Calculated properties

| compound | symmetry | system | theory | remark | result |
|---|---|---|---|---|---|
| FeCo₉Pt₂ | P3m1, no. 156 | - | AM05 | - | electronic DOS in a window of about ±0.4 eV centered on the Fermi energy 1.004 states/eV per atom; near-EF spin polarization -52.44 %; largest local spin magnetic moment μ_spin 2.594 μB |
| Ag₂Cu₂O₃ | I4₁/amd, no. 141 | at 9 GPa | r2SCAN meta-GGA | doubtful | electronic DOS in a window of about ±0.4 eV centered on the Fermi energy 0.133 states/eV per atom; largest local spin magnetic moment μ_spin 0.608 μB |
| ZrNbNi₂Ge₂ | Pmn2₁, no. 31 | - | r2SCAN meta-GGA | - | electronic DOS in a window of about ±0.4 eV centered on the Fermi energy 0.532 states/eV per atom |
| ordered W₀.₅Mo₀.₅Si₂C₃ | P3m1, no. 156 | - | DFT (PBEsol) | - | electronic DOS in a window of about ±0.4 eV centered on the Fermi energy 0.320 states/eV per atom |